Formula & Symmetry & Functional & Hull distance [meV atom⁻¹] & Cohesive energy (E$_{coh}$) [eV per atom] & ρ$_{calc}$ [g/cm³] & ΔH$_f$ (incl. SOC) [eV per atom] \\
\hline
ScInSnCl$_6$ & No. 149 & r2SCAN+rVV10 & 57 & 3.73 & 3.01 & -1.702 \\